Simulation summary

formula; space group; case; functional; result
In5GaAs2P4; P1; -; PBEsol; "a-axis length 6.801 Å; b lattice parameter 7.174 Å; c 7.174 Å; ρ_calc 5.022 g/cm3; mean nearest-neighbor separation 2.483 Å; smallest first-neighbour distance of phosphorus 2.373 Å"
ordered In0.5Ga0.5S; R3m; +1% biaxial strain in the (0001) plane; PBE+D3(BJ); "a-axis length 3.760 Å; c 23.47 Å; ρ_calc 4.311 g/cm3; mean nearest-neighbor separation 2.451 Å; smallest first-neighbour distance of gallium 2.394 Å; maximum distance from Ga to its first-shell neighbors 2.627 Å"